Simulation summary

## AgNO3 (R-3c)
mBJ results
calculated bandgap: 3.04 eV

## Zr2VS2Se4 (P3m1)
r2SCAN+D3(BJ) results
remark: without LO-TO splitting
highest optical phonon frequency at Γ: 335 cm^-1